Calculated properties

NiAs-type CuSn, r2SCAN lattice parameters and atomic positions; r2SCAN + Boltzmann transport with a constant relaxation time (remark: this method missed its lab check on Hall coefficients for a constant mean free path); ordinary weak-field Hall coefficient at 295 K (negative if electron-like) (field along a) -0.273 ×10⁻¹⁰ m³/C; ordinary weak-field Hall coefficient at 295 K (negative if electron-like) (field along c) -0.627 ×10⁻¹⁰ m³/C; ordinary weak-field Hall coefficient at 295 K (negative if electron-like) (averaged over directions) -0.391 ×10⁻¹⁰ m³/C
a-SiO$_2$ (4.1 OH/nm²), C atom (bonded to 3 H and Al; one of 2 alike) of intact adsorbed AlMe2(OiPr), 0.69 nm⁻² coverage; r2SCAN+rVV10 (remark: one small patch, and a learned potential made the glass; the surface is metastable, as it has a lower form; at best metastable, as a reacted form is lower); shortest bond length C-H 1.09 Å; longest bond length C-H 1.10 Å; bond length C-Al 1.95 Å; height above the adsorbate-free surface's top heavy atom 0.9 Å
m-HfO$_2$, copper in an interstitial position (Cu$_\text{i}$), under the most favourable growth conditions for the dopant, Δμ_Cu = 0 eV relative to the elemental phase; r2SCAN with HSE06 band edges (remark: a lower state may be missing; not checked against measurements); formation energy with Fermi level at valence band top (charge +3) -3.45 eV; formation energy with Fermi level at valence band top (charge +2) -2.53 eV; formation energy with Fermi level at valence band top (charge +1) -0.23 eV; formation energy with Fermi level at valence band top (charge 0) 4.59 eV; formation energy with Fermi level at valence band top (charge -1) 9.16 eV; formation energy with Fermi level in mid gap 2.62 eV
gas-phase dissociative electron attachment e⁻ + Mg(thd) → Mg + thd⁻, thd: 2,2,6,6-tetramethyl-3,5-heptanedionato; r2SCAN-D4//ωB97X-D3(BJ) (remark: not checked against measurements); thermochemical threshold energy at 0 K 0.83 eV
Y vacancy on Al/Y-terminated D019 Al3Y(10-10), bulk-terminated, minimum-surface-energy termination; RPBE (remark: the same calculation in r2SCAN missed its lab check on pure metals' adatoms; a lower path may exist); migration barrier (along [001]) 2.17 eV; activation energy of diffusion, formation plus migration (along [001], stoichiometric crystal at 300 °C) 2.86 eV
one Rh atom on free-standing graphene with a four-atom hole (one C and its three neighbours) whose 6 rim atoms each carry one H; rev-vdW-DF2 on r2SCAN+rVV10 geometries (remark: the same calculation in r2SCAN+rVV10 missed its lab check; a lower state that displaces an atom of the sheet isn't counted); binding energy (at its deepest site, against the free atom, positive if bound) 3.39 eV; energy relative to an adatom on the pristine sheet (at its deepest site) -1.61 eV
amorphous AlOF, reaction Al* + 3 F* + SiCl4(g) → Al vacancy + AlF2Cl(g) + SiFCl3(g) at a top Al atom (originally bonded to 4 F and 2 O), in a rebuilt form of the surface, 1.39 nm² cell; HSE06-D3(BJ)//r2SCAN+rVV10 (remark: r2SCAN+rVV10 missed its lab check on which materials etch; one site of one small amorphous model); overall reaction energy per atom removed 5.00 eV
gaseous SeMe(CF3), name: methyl(trifluoromethyl)selenium; CCSD(T)//ωB97X-D3(BJ) (remark: not checked against measurements); adiabatic ionization energy 9.30 eV; adiabatic electron affinity (the anion is in loosely held pieces) 0.25 eV; anion vertical detachment energy (the anion is in loosely held pieces) 3.23 eV
a-In–Ga–Zn–O with cation ratio In:Ga:Zn = 1:1:2, Ga atom (bonded to 4 O; 3.60 Å from the defect) at an O vacancy holding one H (charge +1; as H on metal; the missing O was bonded to 1 In and 3 Zn; nearest metals Zn at 1.8 Å, In at 2.1 Å, Zn at 2.3 Å, Zn at 2.5 Å and Zn at 3.6 Å); LAK on r2SCAN geometries (remark: such values missed their lab check; a learned potential made the glass; the sign means little, as η is near 1); quadrupole coupling C_Q of ⁷¹Ga 17.4 MHz
P21/m AuAl(010) under a thin melt-quenched TiN layer, layer of 44 atoms per nm², mean of 2 samples, 160 Å² surface cell, cell with β = 92°; LAK + Boltzmann transport (remark: the same calculation in r2SCAN missed its lab check on pure metals; a learned potential made the layer; so thin a layer can crystallize, which makes the result depend on the cell; a wider cell would probably scatter more); diffuseness 1 - p of electron scattering (share of drift momentum lost, 0 if specular) 0.684; added resistivity times thickness per surface of a thick film (averaged over current directions) 13.95 μΩ cm nm; added resistivity times thickness per surface of a thick film (current along [100]) 17.69 μΩ cm nm; added resistivity times thickness per surface of a thick film (current perpendicular to [100]) 10.17 μΩ cm nm
product complex of the gas-phase reaction SiCl3(CH2CH2CH3) + Si(OH)(NH2)3 → Si(NH2)3(OSiCl2(CH2CH2CH3)) + HCl, singlet; second reactant: a molecular model of a silanol on nitride; surface modeled: silicon nitride; ωB97M-V//ωB97X-D3(BJ) (remark: not checked against measurements); enthalpy at 298 K relative to the separated reactants -78.6 kJ/mol
ZnO, iron incorporated on the zinc sublattice (Fe$_\text{Zn}$), charge +1, spin 5/2, about C3v symmetry, nucleus: O with 1 Fe at 1.90 Å and 3 Zn at 2.03 Å, 1.9 Å from the atom with the most spin, mean of 4 alike; DD-PBE0 on HSE06 geometries; isotropic ¹⁷O hyperfine coupling a -11.5 MHz; axial ¹⁷O hyperfine coupling b (A∥ = a + 2b) -2.10 MHz; quadrupole coupling eQVzz/h of ¹⁷O -0.26 MHz; net spin on the atom (in its Voronoi cell) 0.177 electrons